* m-HfO2(-111) (bare, then O exchanged for 2 Cl, 0.8/nm²), recoil ejection of HfCl from the surface, E_kick = 19.76 eV away from the surface along its normal, on HfCl as a whole incl. bridging ligands, single run, 6 Hf-O and 1 Cl-Hf anchoring bonds, Hf 2.45 Å below the topmost atom, 1.31 nm² cell, 0 K, fragment tracked as kicked atoms with attached ligands, dissociated ones removed: r2SCAN molecular dynamics inward force on the departing fragment at 13.88 fs 6.27 eV/Å, inward force on the departing fragment at 25.47 fs 6.02 eV/Å, inward force on the departing fragment at 40.42 fs 5.14 eV/Å, inward force on the departing fragment at 56.65 fs 3.30 eV/Å, inward force on the departing fragment at 73.54 fs 2.88 eV/Å, inward force on the departing fragment at 93.47 fs 1.56 eV/Å